{"compound": "Ba2AlTaO6", "space_group": "Fm-3m", "method": "GGA-PBEsol", "calculated smallest direct gap [eV]": 3.603}
{"compound": "TiCu2Te3", "space_group": "No. 11", "system": "fixed Cu2ZrTe3 cell", "method": "optPBE-vdW", "remark": "doubtful: the gap is so narrow that the bands may be crossed or inverted", "calculated smallest direct gap [eV]": 0.123}
{"compound": "CdAg2SiTe4", "space_group": "No. 82", "method": "GGA-PBEsol", "calculated smallest direct gap [eV]": 0.535}
{"compound": "InNaSe2", "space_group": "No. 122", "method": "HSE", "calculated smallest direct gap [eV]": 2.429}
{"compound": "Sb2Te3", "space_group": "No. 164", "system": "uniaxial [1-100] strain of +1%", "method": "GW (G0W0 from r²SCAN)", "calculated smallest direct gap [eV]": 0.603}
{"compound": "FePSe", "space_group": "P21/c", "system": "-0.75% uniaxial strain along [001]", "method": "r²SCAN", "calculated smallest direct gap [eV]": 0.657}
{"compound": "Pb4Sn2S3Se3", "space_group": "Cm", "system": "-0.5% biaxial strain in the (100) plane", "method": "r²SCAN", "calculated smallest direct gap [eV]": 0.476}
{"compound": "PbMg5SSe5", "space_group": "No. 146", "system": "fixed Mg5HgSSe5 cell", "method": "HSE", "calculated smallest direct gap [eV]": 2.938}
{"compound": "InNaAsH", "space_group": "No. 186", "method": "HSE", "calculated smallest direct gap [eV]": 1.652}
{"compound": "CoLaC2", "space_group": "No. 76", "method": "BLYP", "remark": "doubtful: the gap is so narrow that the bands may be crossed or inverted", "calculated smallest direct gap [eV]": 0.098}
{"compound": "Bi2Se2ICl", "space_group": "P3m1", "method": "HSE06+D3", "calculated smallest direct gap [eV]": 1.576}
{"compound": "ScInSnTe4", "system": "ultrathin sheet", "method": "HSE", "calculated smallest direct gap [eV]": 1.169}